Calculated properties

1. Si3TeO8 (space group C2), with the lattice vectors of TeSe3O8: SCAN+rVV10 electron effective mass 1.63 electron masses
2. orthorhombic MgSiN2 (space group Pna21), pressure: 6 GPa: r2SCAN electron effective mass 0.37 electron masses
3. K2SiBr6 (space group I4/m): r2SCAN electron effective mass 0.50 electron masses
4. Cs2NaSbBr6 (space group Fm-3m): PBEsol electron effective mass 0.40 electron masses
5. RbKHgTe (space group F-43m): MGGAC (remark: doubtful) electron effective mass 0.42 electron masses
6. orthorhombic tridymite (SiO2) (space group C2221), uniaxial strain ε = -1% along [100]: WC electron effective mass 1.10 electron masses; vs lab value: SiO2 (amorphous): electron mass 0.5 m_e (film, tunnelling effective mass, thermally grown thin oxide, Fowler-Nordheim tunnelling)
7. CsRbNaYCl6 (space group F-43m): r2SCAN electron effective mass 1.51 electron masses
8. PbClI (space group Pnma): r²SCAN+rVV10 (remark: doubtful) electron effective mass 0.40 electron masses
9. Li2SrCrO4 (lithium strontium chromium oxide) (space group I-42m): AM05+U electron effective mass 2.16 electron masses
10. Pb3Zn5S6Te2 (space group P3m1), with the lattice vectors of Cd3Zn5S6Te2: r2SCAN electron effective mass 0.62 electron masses
11. CdCu2I4 (cadmium copper iodide) (space group I-42m): LDA electron effective mass 0.19 electron masses
12. C14H8Se2 (space group Pbca), at 4 GPa: HSE06+D3 electron effective mass 1.33 electron masses